Ti5Si3 in P63/mcm, Cl on Si's site near Si on Ti's site, in place of one Ti atom on the 4d site / r2SCAN meta-GGA (remark: not checked against measurements; probably only metastable against splitting into two defects) / formation energy relative to that of off-center Cl on Ti's site, at the 4d Ti site: -1.11 eV